At the r2SCAN+rVV10 level, a surface Al atom (bonded to 3 N and F; 1.8 Å below the adsorbate-free surface's top heavy atom; one of 2 alike) beside intact adsorbed SiH4 on AlN(0001) slab with three F adatoms per four first-layer Al atoms (1.00 nm⁻² coverage) (remark: the slab has an unscreened polarization field; a bond of the surface opens) shows a shortest bond length Al-N of 1.86 Å, a longest bond length Al-N of 1.92 Å and a bond length Al-F of 1.91 Å.